{"formula": "clean (111) surface of copper", "case": "reaction Al(iBu)3 → C12H26Al* + H* (by C-H scission; Al(iBu)3 = triisobutylaluminium) at a full inhibitor layer of aniline (bound by aniline → C6H6N* + ½ H2; 5.4 per nm²), 1.48 nm² surface unit cell", "xc": "r²SCAN+rVV10", "remark": "a surface atom is drawn up, over an unknown barrier; an unconfirmed saddle", "Bader charge of the reacting Cu atom at the transition state [e]": 0.57, "Bader charge of the reacting C atom at the transition state [e]": -0.05, "Bader charge of the reacting H atom at the transition state [e]": -0.43}